Computed values

compound & method & remark & reaction energy for separately adsorbed reactants and products [eV] \\
\hline
reaction TaNF* → TaN* + F* on N-terminated ε-TaN(10-11) & r2SCAN+rVV10//rev-vdW-DF2 & this method puts whole depositions too far uphill & 0.33 \\